{"compound": "Ca3 F3 P1", "space_group": "P2_1/m, #11", "method": "HSE06", "computed smallest direct gap [eV]": 1.752}